Computed values

Formula; Space group; Case; Theory; Remark; Isotropic ¹⁴N hfcc [MHz]; Axial part b of the ¹⁴N hyperfine interaction (A∥ = a_iso + 2b) [MHz]; e²Qq/h (¹⁴N) [MHz]; Atomic spin population (Voronoi partitioning) [electrons]
beta-silicon nitride; P63/m; B replacing Si neighboring O replacing N, charge -1, spin 1/2, on the N site with 3 Si at a mean 1.74 Å, about C1 symmetry, nucleus: N with 1 B at 1.54 Å and 2 Si at 1.70 to 1.71 Å, 1.54 Å from the atom with the most spin; DD-PBE0 on HSE06 geometries; this charge is never the stable one; 15.1; 1.84; -2.40; 0.043